At the optB88-vdW on rev-vdW-DF2 geometries level, an ordered monolayer of the silanetriol C11H26O3Si (O-H* + R-Si(OH)3 → O-Si(OH)2R* + H2O, R = undecyl) on β-Si3N4(0001) surface with 6.0 OH/nm² and 6.0 NH/nm² (coverage 2 molecules nm⁻², 1 per surface cell) (remark: not checked against measurements; the silanes aren't cross-linked) shows an energy change per molecule on reaction of the gas with the uncoated surface (negative if energy is released) of -1.91 eV. At the optB88-vdW on rev-vdW-DF2 geometries level, an ordered monolayer of the carboxylic acid C13H26O2 (R-COOH → RCOO* + ½ H2, R = dodecyl) on bare Cu(100) surface (coverage 5.26 molecules nm⁻², 2 per surface cell) (remark: not checked against measurements) shows an energy change per molecule on reaction of the gas with the uncoated surface (negative if energy is released) of -2.41 eV. At the optB88-vdW on rev-vdW-DF2 geometries level, an ordered monolayer of the alcohol C18H38O (R-OH → RO* + H*, R = octadecyl, H* on a surface anion) on clean (001) surface of monoclinic HfO2 (coverage 3.79 molecules nm⁻², 1 per surface cell) (remark: not checked against measurements) shows an energy change per molecule on reaction of the gas with the uncoated surface (negative if energy is released) of -4.22 eV. At the optB88-vdW on rev-vdW-DF2 geometries level, an ordered monolayer of the thiol C11H22S (R-SH → RS* + ½ H2, R = undec-10-enyl) on bare Mo(110) surface (coverage 3.58 molecules nm⁻², 1 per surface cell) (remark: not checked against measurements) shows an energy change per molecule on reaction of the gas with the uncoated surface (negative if energy is released) of -3.62 eV. At the BEEF-vdW on rev-vdW-DF2 geometries level, an ordered monolayer of the thiol C10H5F17S (R-SH → RS* + H*, R = 1H,1H,2H,2H-perfluorodecyl, H* on a surface anion) on bare Cu2O(111) surface (coverage 2.15 molecules nm⁻², 2 per surface cell) (remark: not checked against measurements; a non-stoichiometric surface may be more stable; includes a rearrangement of the surface) shows an energy change per molecule on reaction of the gas with the uncoated surface (negative if energy is released) of -2.40 eV. At the optB88-vdW on rev-vdW-DF2 geometries level, an ordered monolayer of the phosphonic acid C18H39O3P (R-PO(OH)2 → RPO3H* + ½ H2, R = octadecyl) on bare Ta(110) surface (coverage 3.72 molecules nm⁻², 2 per surface cell) (remark: not checked against measurements) shows an energy change per molecule on reaction of the gas with the uncoated surface (negative if energy is released) of -5.29 eV. According to rev-vdW-DF2, an ordered monolayer of the aminosilane C16H21NSi (O-H* + R-SiMe2(NMe2) → O-SiMe2R* + HNMe2, R = biphenyl-4-yl) on α-SiO2(0001) (quartz) bearing 9.7 geminal Si-OH groups per nm² (coverage 2.44 molecules nm⁻², 2 per surface cell) (remark: not checked against measurements; includes a rearrangement of the surface) has an energy change per molecule on reaction of the gas with the uncoated surface (negative if energy is released) of -0.95 eV and a SAM formation energy per area vs the unfunctionalized surface and gas-phase precursor (favorable when negative) of -2.3 eV/nm². According to rev-vdW-DF2, an ordered monolayer of the carboxylic acid C19H38O2 (R-COOH → RCOO* + ½ H2, R = octadecyl) on bare Ag(111) surface (coverage 4.63 molecules nm⁻², 1 per surface cell) (remark: not checked against measurements) has an energy change per molecule on reaction of the gas with the uncoated surface (negative if energy is released) of -1.67 eV, a SAM formation energy per area vs the unfunctionalized surface and gas-phase precursor (favorable when negative) of -7.7 eV/nm² and a work function of the surface without the monolayer of 4.77 eV. At the rev-vdW-DF2 level, an ordered monolayer of the carboxylic acid C7H6O2 (R-COOH → RCOO* + ½ H2, R = phenyl) on bare Ru(0001) (3.97 molecules per nm², 2 per cell) (remark: not checked against measurements) shows an energy change per molecule on reaction of the gas with the uncoated surface (negative if energy is released) of -1.73 eV, a SAM formation energy per area vs the unfunctionalized surface and gas-phase precursor (favorable when negative) of -6.9 eV/nm² and a work function of the surface without the monolayer of 5.34 eV. At the optB88-vdW on rev-vdW-DF2 geometries level, an ordered monolayer of the thiol C18H38S (R-SH → RS* + ½ H2, R = octadecyl) on bare Pt(111) surface (coverage 3.75 molecules nm⁻², 1 per surface cell) (remark: not checked against measurements) shows an energy change per molecule on reaction of the gas with the uncoated surface (negative if energy is released) of -3.61 eV. At the r2SCAN+rVV10 on rev-vdW-DF2 geometries level, an ordered monolayer of the phosphonic acid C10H6F17O3P (R-PO(OH)2 → RPO3* + H2, R = 1H,1H,2H,2H-perfluorodecyl) on bare W(110) surface (coverage 2.83 molecules nm⁻², 1 per surface cell) (remark: not checked against measurements) shows an energy change per molecule on reaction of the gas with the uncoated surface (negative if energy is released) of -4.22 eV and a work function of the surface without the monolayer of 5.03 eV. According to rev-vdW-DF2, an ordered monolayer of the alcohol C18H38O (R-OH → RO* + H*, R = octadecyl, H* on a surface anion) on clean anatase TiO2(101) surface (coverage 3.45 molecules nm⁻², 2 per surface cell) (remark: not checked against measurements; protons moved, so the layer isn't quite the equation's product) has an energy change per molecule on reaction of the gas with the uncoated surface (negative if energy is released) of -2.41 eV and a SAM formation energy per area vs the unfunctionalized surface and gas-phase precursor (favorable when negative) of -8.3 eV/nm². According to optB88-vdW on rev-vdW-DF2 geometries, an ordered monolayer of the sulfonic acid C6H6O3S (R-SO3H → RSO3* + H*, R = phenyl, H* on a surface anion) on clean (001) surface of monoclinic WO3 (coverage 3.69 molecules nm⁻², 2 per surface cell) (remark: not checked against measurements; protons moved, so the layer isn't quite the equation's product) has an energy change per molecule on reaction of the gas with the uncoated surface (negative if energy is released) of -1.79 eV. According to optB88-vdW on rev-vdW-DF2 geometries, an ordered monolayer of the phosphonic acid C11H25O4P (R-PO(OH)2 → RPO3H* + ½ H2, R = 11-hydroxyundecyl) on bare Co(0001) surface (coverage 4.76 molecules nm⁻², 1 per surface cell) (remark: not checked against measurements) has an energy change per molecule on reaction of the gas with the uncoated surface (negative if energy is released) of -3.13 eV. According to r2SCAN+rVV10 on rev-vdW-DF2 geometries, an ordered monolayer of the carboxylic acid C19H38O2 (R-COOH → RCOO* + H*, R = octadecyl, H* on a surface anion) on clean (0001) facet of α-phase Al2O3 (coverage 3.41 molecules nm⁻², 2 per surface cell) (remark: not checked against measurements) has an energy change per molecule on reaction of the gas with the uncoated surface (negative if energy is released) of -3.83 eV. According to rev-vdW-DF2, an ordered monolayer of the thiol C12H26S (R-SH → RS* + H*, R = dodecyl, H* on a surface anion) on bare GaN(10-10) surface (coverage 3.04 molecules nm⁻², 1 per surface cell) (remark: not checked against measurements) has an energy change per molecule on reaction of the gas with the uncoated surface (negative if energy is released) of -3.63 eV and a SAM formation energy per area vs the unfunctionalized surface and gas-phase precursor (favorable when negative) of -11.0 eV/nm². According to BEEF-vdW on rev-vdW-DF2 geometries, an ordered monolayer of the alkene C20H40 (Si-H* + R-CH=CH2 → Si-CH2CH2R*, R = octadecyl) on H/Si(111) (1 ML, on-top sites) (coverage 5.21 molecules nm⁻², 2 per surface cell) (remark: not checked against measurements) has an energy change per molecule on reaction of the gas with the uncoated surface (negative if energy is released) of -0.47 eV. According to r2SCAN+rVV10 on rev-vdW-DF2 geometries, an ordered monolayer of the phosphonic acid C2H7O3P (R-PO(OH)2 → RPO3H* + ½ H2, R = ethyl) on bare TiN(100) surface (coverage 4.48 molecules nm⁻², 2 per surface cell) (remark: not checked against measurements) has an energy change per molecule on reaction of the gas with the uncoated surface (negative if energy is released) of -3.51 eV and a work function of the surface without the monolayer of 2.78 eV. According to BEEF-vdW on rev-vdW-DF2 geometries, an ordered monolayer of the thiol C12H26S (R-SH → RS* + H*, R = dodecyl, H* on a surface anion) on bare AlN(10-10) surface (coverage 2.59 molecules nm⁻², 2 per surface cell) (remark: not checked against measurements) has an energy change per molecule on reaction of the gas with the uncoated surface (negative if energy is released) of -3.56 eV. At the BEEF-vdW on rev-vdW-DF2 geometries level, an ordered monolayer of the alcohol C18H38O (R-OH → RO* + H*, R = octadecyl, H* on a surface anion) on clean (-111) surface of monoclinic ZrO2 (coverage 2.25 molecules nm⁻², 1 per surface cell) (remark: not checked against measurements) shows an energy change per molecule on reaction of the gas with the uncoated surface (negative if energy is released) of -2.35 eV. At the rev-vdW-DF2 level, an ordered monolayer of the thiol C18H38S (R-SH → RS* + H*, R = octadecyl, H* on a surface anion) on bare wurtzite ZnO(10-10) (coverage 4.47 molecules nm⁻², 3 per surface cell) (remark: not checked against measurements) shows an energy change per molecule on reaction of the gas with the uncoated surface (negative if energy is released) of -3.17 eV and a SAM formation energy per area vs the unfunctionalized surface and gas-phase precursor (favorable when negative) of -14.2 eV/nm².